Computed values

amorphous InGaZnO4, Ga atom (bonded to 4 O; 3.19 Å from the defect) at interstitial H (charge -1; as H on metal; nearest metals Zn at 1.7 Å, Ga at 1.7 Å, Zn at 2.7 Å, Ga at 3.2 Å and Ga at 3.2 Å) by DFT-r2SCAN (remark: not checked against measurements; a learned potential made the glass; usually not the lowest form at this charge; without the cell's charged background, about 0.2 eV higher per unit of positive charge; with the core hole its sign may differ) -> initial-state ΔBE(Ga 1s) vs. the Ga mean in the defect-free film -0.21 eV, Ga 1s BE shift (initial state only, same atom, defective minus pristine) -0.12 eV